Computed values

When an O atom (neighbours Zn at 1.91 Å (which has 4 O), Zn at 1.92 Å (4 O), Zn at 1.99 Å (5 O), Zn at 2.05 Å (4 O)) in amorphous Ga-Zn-O with Ga:Zn = 1:5 (pristine, quenched model 6, 1 eV broadening, energies calibrated against the measured ZnO peak) is calculated with r2SCAN with a full core hole (remark: such values missed their lab check; a learned potential made the glass), the oxygen K-edge photoabsorption onset (defined by σ reaching 0.25 Mb) is 532.01 eV, the center of gravity of the O K-edge absorption from 528 to 548 eV is 539.05 eV, the X-ray absorption peak energy Ep (O K edge, 1st of 3 peaks) is 534.3 eV, the E_peak (O K-edge XAS, 2nd of 3 peaks) is 540.5 eV and the O K-edge absorption peak energy (3rd of 3 peaks) is 547.4 eV.
We ran r²SCAN on a Ge vacancy in rutile GeO₂ (P4₂/mnm) (total magnetic moment 2 μB for q = -2 and 1 μB for q = -3) (remark: such values missed their lab check) and found that its emission linewidth at 0 K for electron capture by the -2 charge state is 0.45 eV.
When an O atom (bonded to 2 Ga and 2 Zn; 3.05 Å from the defect) at interstitial H (charge -1; as a hydroxyl; nearest metals Ga at 2.3 Å, Zn at 2.4 Å, Ga at 2.5 Å, Ga at 2.5 Å and Zn at 2.7 Å) in amorphous Ga-Zn-O with Ga:Zn = 2:1 is calculated with r²SCAN (remark: such values missed their lab check; a learned potential made the glass; metals trap two of the electrons; includes a lasting rearrangement of the glass), the ¹⁷O QCC (C_Q) is 2.52 MHz and the asymmetry ηQ of the quadrupole coupling tensor is 0.59.
When an O atom (neighbours Zn at 1.95 Å (which has 3 O), In at 2.08 Å (5 O), In at 2.11 Å (6 O), In at 2.34 Å (6 O); 2.98 Å from the defect) at interstitial H (charge -1; as H on metal; nearest metals Zn at 1.7 Å, In at 2.2 Å, In at 2.4 Å, Zn at 3.1 Å and In at 3.1 Å) in amorphous In-Zn-O with In:Zn = 5:1 is calculated with r2SCAN ΔSCF (remark: not checked against measurements; a learned potential made the glass; usually not the lowest form at this charge; includes a lasting rearrangement of the glass; without the cell's charged background, about 0.2 eV higher per unit of positive charge), the oxygen 1s core-level binding energy minus its mean value in the film without defects is 0.41 eV.
When a 6-atom Au cluster on bare RuAl(110) (lowest form found, unreacted with the surface) is calculated with RPBE (remark: the same calculation in r2SCAN+rVV10 missed its lab check; a larger cell may hold a lower, longer shape), the energy gain per atom on clustering of isolated adatoms (positive if clustering is favourable) is 0.06 eV, the adatom detachment energy (one atom, final state an isolated adatom) is 0.03 eV, the formation energy per atom relative to the bulk metal is -0.29 eV, the Eb/n relative to isolated gas-phase atoms (positive = bound) is 2.74 eV, the fragmentation energy, N → 4 + 2 atoms, both fragments adsorbed is 0.01 eV and the fragmentation energy, N → 3 + 3 atoms, both fragments adsorbed is -0.03 eV.
We ran LAK on r2SCAN geometries on an O atom (of a hydroxyl; neighbours In at 2.11 Å (which has 6 O), In at 2.24 Å (6 O), In at 2.40 Å (5 O); H at 1.022 Å; 1.02 Å from the defect) at interstitial H (charge -1; as a hydroxyl; nearest metals In at 2.4 Å, In at 2.5 Å, In at 2.7 Å, In at 2.9 Å and In at 2.9 Å) in amorphous In2O3 (remark: such values missed their lab check; a learned potential made the glass; it may ionize in a larger cell; metals trap two of the electrons, and in HSE06 such forms are almost never as stable as charge +1; includes a lasting rearrangement of the glass) and found that its ¹⁷O QCC (C_Q) is -4.59 MHz and its asymmetry ηQ of the quadrupole coupling tensor is 0.67.
We ran r2SCAN+rVV10//rev-vdW-DF2 on the reaction AlH3(N(CH3)3)* → AlH3* + N(CH3)3* on Al-terminated Al3Ti(110) precovered with 10.0 Cl per nm² (periodic surface cell of 1.4 square nanometres) (remark: the same calculation in rev-vdW-DF2 missed its lab check on clean surfaces' barriers; the layer has a lower arrangement that the search missed; the barrier may be too high, as the path starts above the reactants' lowest state; the saddle has no imaginary mode on a rigid slab; the surface itself rearranges; the layer rearranges into a higher form than its reference, and a lower one may exist; may include a further rebuilding of the surface) and found that its transition-state energy referenced to the vapour-phase reactant is 0.53 eV and its coverage-induced shift of the transition-state energy from its clean-surface value, both relative to the gas phase is 1.50 eV.
When H₃O⁺-assisted hydrolysis of Y(OH)₂(H₂O)–OY(OH)₂(H₂O) (a cluster mimicking Y₂O₃) at the Y–O bond in water (3 additional explicit water molecules, 1 M etchant, hydrolysis) is calculated with ωB97M-V/SMD//B3LYP-D4 (remark: this method missed its lab check; includes the metal's uptake of water; the metal may hold too few waters; forms with a further bridge, which can be much lower, were left out), the G(TS) − ΣG(isolated reactants) for Y–O bond cleavage at 25 °C is -91.1 kJ/mol and the relative free energy of the product complex (PC) at 25 °C, with the sum of the isolated reactants set to zero is -103.7 kJ/mol.
When an intermediate in the gas-phase ligand-exchange reaction TaI₅ + BCl₃ → TaClI₄ + BCl₂I (singlet state, old and new bonds both present) is calculated with ωB97X-D3(BJ), the B-I internuclear distance for the bond formed in going from reactants to products is 2.33 angstrom and the Mayer bond order for the boron–iodine bond established in the course of the reaction is 0.75.
We ran PBE0-D3(BJ)/SMD//B3LYP-D4 on the aqueous cleavage of the Si-C bond of SiF3-CF3 (a cluster model of a low-k film, as made or after a plasma) by HF2⁻ (3 further explicit waters, etchant at 1 mol/L, an alternative to the lowest path found, associative path) (remark: this method missed its lab check; rough, as a constrained structure stands in for a saddle) and found that its Gibbs free energy barrier at 25 °C (largest rise from the reactants or any preceding minimum) is 121.1 kJ/mol.
We ran r2SCAN-D4//ωB97X-D3(BJ) on gas-phase ligand exchange between TiH₃Br and AlH₃ to form TiH₄ and AlH₂Br (remark: not checked against measurements) and found that its 298 K reaction enthalpy is 56.2 kJ/mol.
When an As atom (in a molecule with no bond to the surface; bonded to 3 C) of intact adsorbed AsEt3 on low-cristobalite SiO₂ (101) facet terminated by single silanols at 4.9/nm² (adsorption density 0.61 nm⁻²) is calculated with r2SCAN ΔSCF on r2SCAN+rVV10 geometries (remark: its lab check passed, but had no case like this; its calibration, in a metal, may not carry over), the EB(As 3d5/2) (adsorbate-free surface E_vac = 0, calibrated to one experimental line) is 47.27 eV.
When a Ca-for-Hf substitution next to interstitial F in monoclinic HfO₂ (total magnetic moment 0 μB for q = -1 and 1 μB for q = -2) is calculated with r²SCAN (remark: the same atoms are lower as another defect; a lower electronic state was found; it has rearranged away from the named sites; one charge is never the lowest (negative U); from an extrapolated curve; such values missed their lab check), the E(q = -2, Req of q = -1) − E(q = -2, Req of q = -2) is 3.85 eV and the dimensionless Huang–Rhys coupling constant S for the defect relaxing in charge state -2 from its charge -1 geometry is 110.
When MoCl5 adsorbed on a free monolayer of MoS2, with one top S in 16 missing (coverage 0.72 per nm², reacted: split into MoCl4 (unbound) and Cl (on Mo), 1 Mo-Cl bond opened) is calculated with rev-vdW-DF2//r2SCAN+rVV10 (remark: not checked against measurements; other products may be lower), the reactive adsorption energy from the gas (negative if exothermic) is -1.08 eV.
When N-site As at a perfect (undissociated) screw dislocation in BN (F4̄3m) (1/2⟨110⟩ Burgers vector, ⟨110⟩ line direction, most stable core configuration found, defect spacing 10.2 Å along the line) is calculated with HSE06 on r2SCAN geometries (remark: the same calculation in r2SCAN missed its lab check in Si), the segregation energy to the dislocation for charge state 0, sign chosen so that positive means attraction is 1.18 eV.
We ran DD-PBE0 on HSE06 geometries on a W-for-Al substitution in AlN (charge -1, spin 2, about Cs symmetry, nucleus: Al with 4 N at 1.85 to 1.90 Å, 3.17 Å from the atom with the most spin, mean of 2 alike) (remark: sensitive to the k-mesh; the isotropic part lacks core polarization) and found that its isotropic component of the aluminum-27 hyperfine interaction is 7.99 MHz and its ²⁷Al anisotropic hyperfine constant b (A∥ = a + 2b) is 0.58 MHz.
We ran LAK on r2SCAN geometries on an O atom (bonded to 2 In and 1 Ga; 3.00 Å from the defect) at an O vacancy holding one H (charge -1; as H on metal; the missing O was bonded to 2 In and 1 Ga; nearest metals In at 1.9 Å, In at 2.1 Å, Ga at 2.4 Å, Ga at 3.3 Å and Ga at 3.4 Å) in amorphous phase of In-Ga-Zn-O with 3:2:1 cation stoichiometry (remark: such values missed their lab check; a learned potential made the glass; it may ionize in a larger cell; metals trap two of the electrons, and in HSE06 such forms are almost never as stable as charge +1) and found that its ¹⁷O QCC (C_Q) is 4.88 MHz.
When the Co(CH₂CHCH₂)(CO)₃* + O* → Co(CO)₃* + CH₂CHCH₂O* step on the (0001) surface of Co is calculated with rev-vdW-DF2 (remark: this method missed its lab check; a ligand is bound by another atom than usual; only an estimate, as no saddle converged), the activation barrier with respect to the separately adsorbed reactants is 1.52 eV.
When a surface Si atom (bonded to 4 Ni and Si, and to W of the adsorbate; level with the adsorbate-free surface's top heavy atom) beside reacted WCl5 (split into Cl4W (on Ni and Si) and Cl (on Si)) on bare NiSi(010), in the setting Pnma, whose b is the shortest axis (coverage 0.89 per nm²) is calculated with r2SCAN on r2SCAN+rVV10 geometries (remark: the thin slab distorts; the surface is metastable, as it has a lower form; other products may be lower), the Q_Bader of Si (ground state) is 0.26 e and the q_Bader(Si) with the core hole (hole charge included) is -0.59 e.
We ran PBE0-D3(BJ)/SMD//B3LYP-D4 on the hydrolysis of the Si-H bond of SiH(GeH₃)(OH)-H (SiGe cluster model) in water (in neat water with 3 additional explicit waters, associative route) (remark: this method missed its lab check; the change with temperature is unreliable) and found that its base-10 logarithm of the per-bond Eyring rate (s⁻¹) in neat water at 80 °C is -2.4 and its base-10 logarithm of the per-bond Eyring rate (s⁻¹) in neat water at 160 °C is -1.2.
We ran harmonic transition-state theory on optB88-vdW//rev-vdW-DF2 on the reaction Al(CH3CH(CH2)CH3)(Me-amd)* → Al(Me-amd)* + CH3CH(CH2)CH3* on Al/Cu-terminated η2-CuAl(001) (axes b < c < a) (Me-amd: N,N'-dimethylacetamidinate) (remark: the same calculation in rev-vdW-DF2 missed its lab check on barriers; a much lower path may exist) and found that its log10 k_fwd (s⁻¹) at 200 °C is -1.8, its log10 k_fwd (s⁻¹) at 300 °C is 1.5, its log10 k_fwd (s⁻¹) at 400 °C is 3.7 and its log10 of the reverse rate constant in s⁻¹ at 300 °C, per site at unit coverages is 6.1.
When the protonolysis reaction VOCl₃(g) + N₂H₄(g) → VO(NH₂NH)Cl₂(g) + HCl(g) is calculated with transition-state theory with Eckart tunneling on ωB97M-V//ωB97X-D3(BJ) (remark: this method missed its lab check on rates; overstated, as the saddle lies below the reactants), the log10 of the bimolecular rate constant in cm³/(molecule·s) at 100 °C (high-pressure limit) is -13.5, the log10 of the bimolecular rate constant in cm³/(molecule·s) at 200 °C (high-pressure limit) is -13.9, the log10 of the bimolecular rate constant in cm³/(molecule·s) at 300 °C (high-pressure limit) is -14.1 and the log10 of the bimolecular rate constant in cm³/(molecule·s) at 400 °C (high-pressure limit) is -14.3.
We ran rev-vdW-DF2 on Rh(acac)3 adsorbed on Rh(211) precovered with 5.6 NH per nm² (1.78 nm² cell, acac: acetylacetonate) (remark: this method missed its lab check on clean surfaces) and found that its adsorption energy ΔE_ads (exothermic negative) is -1.36 eV.
We ran HSE on a Li-for-Al substitution in InAl₃P₄ (P4̄3m) (alloy with an ordered atomic arrangement) and found that its minimum stable charge state is -2 e.
When the reaction SiH3Cl(g) → SiH3* + Cl* (dissociative adsorption) at the two atoms of one dimer (bare Ge and bare Ge) on otherwise Cl-covered Ge(001)-2×1 (2.56 nm² cell) is calculated with r2SCAN+rVV10 (remark: not checked against measurements), the adsorption energy before reaction, E(adsorbed) − E(separated) is -0.72 eV and the reaction energy with the separated reactants as the zero of energy, to the product is -1.57 eV.
When the etch step (*Ge)2(*GeH)Si(OH) + H2O(g) → (*Ge)2Si(OH)2 + *GeH2 (H2O breaking the Si-Ge dimer bond) on slab of Si₀.₅Ge₀.₅(100) with OH and H bonded to the Si and Ge atoms of each dimer, respectively, on alternating sides of the row (at the silicon atom that originally has one 1.66 Å Si-O bond and 2.39, 2.39 and 2.46 Å Si-Ge bonds, losing the 2.46 Å bond, 1.22 nm² per cell) is calculated with r2SCAN+rVV10 (remark: not checked against measurements; one random arrangement of the alloy), the E_ads = E(surface + reactant) − E(surface) − E(reactant) is -0.61 eV, the product energy minus the sum of the isolated reactant energies is -0.98 eV and the E(product) − E(separated reactants) at the best site found is -1.07 eV.
When [Ca(NO₃)(OH)(H₂O)₅] (solvent: water) (distorted pentagonal bipyramidal, singlet, ligand bound by 1 O; ligand, in any protonation state: nitrate) is calculated with ωB97M-V/SMD//B3LYP-D4 with no outer waters, the q_IAO(Ca) is 1.77 e, the Σq_IAO over the NO₃ ligand is -0.89 e, the average net charge per water ligand from IAO population analysis is -0.01 e, the hydroxo ligand charge q(OH) from IAO population analysis is -0.82 e and the max q_IAO(H) is 0.429 e.
We ran r2SCAN+rVV10 on a shorted capacitor of tetragonal (P4mm) BaTiO3 (001) between Ru(0001) electrodes (11 cation planes thick, ending in BaO, hcp Ru strained to fit the film, single domain, at the interface that the polarization points away from) (remark: not checked against measurements; an interface reacted) and found that its density of atomic contacts across the interface between film-side O and electrode-side Ru is 7.4 per nm², its minimum O(film)–Ru(electrode) interatomic distance d_min is 1.97 angstrom, its average contact length d_avg from oxygen in the film to ruthenium in the electrode is 2.09 angstrom, its density of atomic contacts across the interface between film-side Ba and electrode-side Ru is 27.6 per nm², its minimum Ba(film)–Ru(electrode) interatomic distance d_min is 3.31 angstrom and its average contact length d_avg from barium in the film to ruthenium in the electrode is 3.75 angstrom.
We ran r2SCAN + transition-state theory with a kT/h prefactor on a near-interface As dangling bond with two As-Ga back bonds in Al₂O₃/As-terminated GaAs(001) (0.7 Å into the GaAs from interface 1, the upper As-terminated (001) face of GaAs against Al2O3, total charge 0, reaction: As-H → H in one of that atom's back bonds) (remark: one path at one site in one model; the bonds that change differ from those named; not checked against measurements) and found that its log10 of the zero-point-energy-corrected forward reaction frequency in Hz (s⁻¹) at 125 °C is -8.3 and its log10 of the zero-point-energy-corrected forward reaction frequency in Hz (s⁻¹) at 400 °C is 0.6.
We ran transition-state theory with Eckart tunneling on PW6B95-D3(BJ)//ωB97X-D3(BJ) on the gas-phase protolysis Rh(NH2)F5 + NH3 → Rh(NH2)2F4 + HF (remark: the same calculation in ωB97M-V missed its lab check on rates; spin-contaminated; needs a change of spin, so may be far slower; another path, which needs no crossing of spins, may set the rate; overstated, as the saddle lies below the reactants) and found that its log10 of the high-pressure-limit rate constant (cm³ molecule⁻¹ s⁻¹) at 100 °C on the quartet surface is -10.3, its log10 of the high-pressure-limit rate constant (cm³ molecule⁻¹ s⁻¹) at 200 °C on the quartet surface is -10.7, its log10 of the high-pressure-limit rate constant (cm³ molecule⁻¹ s⁻¹) at 300 °C on the quartet surface is -10.9 and its log10 of the high-pressure-limit rate constant (cm³ molecule⁻¹ s⁻¹) at 400 °C on the quartet surface is -11.0.
When a substrate-free layer, 1.12 nm thick, parallel to the (101) plane of CuAl₂ (I4/mcm) (atomic layers: 18, termination: Al on Cu (both surfaces), as-cut outer layer spacing: 0.34 Å, adsorbate: F (ordered, top surface), coverage: 4.3 atoms/nm², temperature: 300 K, current direction: [010]) is calculated with PBEsol on rescaled r2SCAN geometries (remark: not checked against measurements; for the clean film: partly reconstructed from the ideal cut), the fraction of the adsorbate-free film's ballistic conductance along the same lattice direction is 0.818.
We ran r²SCAN on Au on Hf's site in HfZrO4 (Pc) (net spin 1 μB at charge -2 and 0 μB at charge -3) (remark: it has rearranged away from the named sites; this method missed its lab check) and found that its (−2/−3) charge transition level above the VBM is 2.63 eV and its (−2/−3) charge transition level below the CBM is 1.84 eV.